DFT results

hybrid DFT (HSE06) predicts that a neutral Nb antisite on the Ti site (Nb_Ti) in TiNbMo2 [F-43m] (32-atom cell, from the pure elements) (remark: doubtful: it includes the strain energy of another functional's geometry) has an E_form of -0.31 eV.
DFT (PBEsol) predicts that a neutral As vacancy in SrCaMgPAs [Cmc21] (60-atom cell, from the pure elements) has an E_form of 3.80 eV.
DFT (r2SCAN) predicts that a neutral Cr-on-Ti antisite in Hf2TiCrN4 [I-4m2] (32-atom cell, from the pure elements) (remark: doubtful) has an E_form of 2.23 eV.
DFT (r2SCAN) gives the neutral Fe vacancy (V_Fe) (site 3 of 4) in Fe4Co5Ni7 [P2/m] (32-atom cell, from the pure elements) an E_form of 2.25 eV.
r2SCAN+D3(BJ) predicts that the neutral H vacancy (V_H) in LaOH [R-3m] (24-atom cell, from the pure elements) has an E_form of 1.40 eV.
DFT (PBEsol) gives the neutral Ti vacancy (V_Ti) in TiRh4Al5 [P4/mmm] (40-atom cell, from the pure elements) an E_form of 2.14 eV.
MS1 gives a neutral P antisite on the Al site (P_Al) in ordered Ga1.5Al0.5NP [Amm2] (32-atom cell, from the pure elements) (remark: doubtful: it includes the strain energy of another functional's geometry) an E_form of 2.79 eV.
DFT (r2SCAN) predicts that neutral interstitial Ca (Ca_i) in Ca2TiO4 [Fddd] (28-atom cell, from the pure elements) has an E_form of 3.13 eV.
DFT (r2SCAN) predicts that a neutral Ti vacancy in Hf2Ti3Rh [R-3m] (24-atom cell, from the pure elements) (remark: doubtful: it includes the strain energy of another functional's geometry) has an E_form of 2.28 eV.
r2SCAN+D3(BJ) predicts that the neutral S vacancy (V_S) (site 6 of 8) in HfTi2SnS8 [P3m1] (36-atom cell, from the pure elements) (remark: doubtful: it includes the strain energy of another functional's geometry) has an E_form of 1.87 eV.
hybrid DFT (HSE06) gives a neutral Rh antisite on the Ga site (Rh_Ga) (next to 4 Fe and 8 Rh) in FeRh4AuGa2 [P4/mmm] (32-atom cell, from the pure elements) (remark: doubtful: it includes the strain energy of another functional's geometry) an E_form of 2.58 eV.
DFT (PBEsol) predicts that a neutral S vacancy (next to 3 Hf) in a sheet of Hf2TiS4Se2 (27-atom cell, from the pure elements) (remark: doubtful) has an E_form of 2.82 eV.
DFT (r2SCAN) predicts that neutral N in an interstitial position (N_i) in Pt3In [C2/m] (32-atom cell, Pt-rich) has an E_form of 2.87 eV.
MACE-MPA-0 (machine-learned potential) gives the neutral O vacancy (V_O) (site 5 of 6) in Ca4LuB3O10 [Cm] (36-atom cell, from the pure elements) an E_form of 6.46 eV.
DFT (r2SCAN) predicts that the neutral Cd vacancy (V_Cd) (site 6 of 6) in ordered Cd0.75Hg0.25S [P1] (32-atom cell, from the pure elements) has an E_form of 4.46 eV.
r2SCAN+SOC predicts that a neutral Pt antisite on the Pd site (Pt_Pd) (14-fold site) in BaPt4Pd8 [C2/m] (26-atom cell, from the pure elements) (remark: doubtful: it includes the strain energy of another functional's geometry) has an E_form of 0.17 eV.
hybrid DFT (HSE06) gives neutral interstitial Sc (Sc_i) in Sc8C3Se3O [R-3m] (30-atom cell, from the pure elements) (remark: doubtful: it includes the strain energy of another functional's geometry) an E_form of 3.16 eV.
PET-OMAD-S (machine-learned potential) predicts that a neutral N vacancy in TaNbN2 [P-3m1] (36-atom cell, from the pure elements) has an E_form of 3.14 eV.
r2SCAN+D3(BJ)-ATM gives a neutral Mg-on-Zr antisite (site 2 of 2) in MgZr3N [Pmmm] (30-atom cell, from the pure elements) an E_form of 1.22 eV.
MACE-MPA-0 (machine-learned potential) predicts that the neutral U vacancy (V_U) in UFe3B2 [P6/mmm] (36-atom cell, from the pure elements) has an E_form of 3.39 eV.
r2SCAN+D3(BJ) gives the neutral Y vacancy (V_Y) in Y2ScN3 [Cmc21] (36-atom cell, from the pure elements) an E_form of 9.88 eV.
vdW-DF2 predicts that neutral N in an interstitial position (N_i) in TiPt6In [P4/mmm] (32-atom cell, from the pure elements) (remark: doubtful: it includes the strain energy of another functional's geometry) has an E_form of 3.76 eV.
BLYP predicts that neutral H in an interstitial position (H_i) in L21 ZrAu2In (32-atom cell, from the pure elements) (remark: doubtful: it includes the strain energy of another functional's geometry) has an E_form of 1.45 eV.
r2SCAN+rVV10 gives a neutral Pd vacancy (site 2 of 4) in Fe3Co2Pd4Ni3 [Pmm2] (48-atom cell, from the pure elements) (remark: doubtful: it includes the strain energy of another functional's geometry) an E_form of 2.17 eV.